formula, symmetry, case, experiment, functional, remark, calculated electronic band gap [eV]
Co, -, "(001) film, about 14 Å thick, with Rh for the outermost Co", -, PBE, -, 0.00
ordered Hf0.5Zr0.5O2, Pmmn, "(010) surface plane, slab thickness = 8.9 Å", -, PBE0@PBE, -, 5.62
Al3 B1 N4, P-43m, -, -, PBE+D3, -, 3.36
Al1 Ga1 Sc1 Ta1, Pmm2, "(110) surface plane, slab thickness = 4.7 Å", -, PBEsol, -, 0.00
3R-NbSe2, R3m, "sheet, 1 layer", "bulk NbSe2 (P63/mmc): band gap = 0 eV (a metal, no gap)", rev-vdW-DF2, -, 0.00
ordered Sc0.5In0.25Ga0.25N, I4/mmm, -, -, PBEsol, doubtful: the gap is so narrow that the bands may be crossed or inverted, 0.13
S4 Sn1 Ta1, P2/m, "2D slab, 2-layer", -, PBEsol, -, 0.00
ordered Ga0.5Al0.5P0.5Sb0.5, P3m1, "(11-20) surface plane, slab thickness = 4.1 Å", -, HSE06, -, 2.29